First-principles data

bare amorphous Al2O3, surface Al atom (bonded to 5 O; 2.4 Å below the adsorbate-free surface's top heavy atom; one of 2 alike) beside intact adsorbed pyridine, coverage 0.90 per nm² / r²SCAN+rVV10 (remark: one small patch, and a learned potential made the glass; a bond of the surface opens) / minimum bond distance r_min(Al–O) 1.75 Å / d_max(Al–O) 2.16 Å